Simulation summary

When W at the Cu position in stannite copper cadmium tin selenide (space group I-42m) (site fraction 1/8) is calculated with r2SCAN+D3(BJ) (remark: doubtful: it includes the strain energy of another functional's geometry), the substitution energy is 3.43 eV.